Simulation summary

HSE03+SOC run on La2MgCa(110) slab (P4/mmm, #123), slab thickness = 5.7 Å finished: theoretical energy band gap = 0.00 eV
r2SCAN+SOC run on Sn4CuAuCo2(10-10) slab (P-3m1, #164), slab thickness = 10.5 Å finished: average DOS within approximately ±0.2 eV of the Fermi level = 0.696 states/eV per atom